DFT results

We ran r2SCAN+rVV10 on an antiparallel bilayer of CdCl2 on GaSe midway between AbbA BaC and AbbA CbA stacking (sites lettered from the bottom, anions in capitals, strained to a common lattice) (remark: not checked against measurements) and found that its relative stacking energy (AbbA BaC set to zero) is 13.90 meV per unit cell, its interlayer distance between facing atomic planes is 3.279 Å and its dipole potential step (upper vacuum relative to lower vacuum) is 46.4 mV.
When a bilayer of PtSSe (Se-Pt-S from the bottom) on GaS in AbbA CbA stacking (sites lettered from the bottom, anions in capitals, strained to a common lattice) is calculated with rev-vdW-DF2 (remark: not checked against measurements; sensitive to the choice of valence shells), the relative stacking energy (AbbA BaC set to zero) is 0.41 meV per unit cell and the interlayer distance between facing atomic planes is 3.091 Å.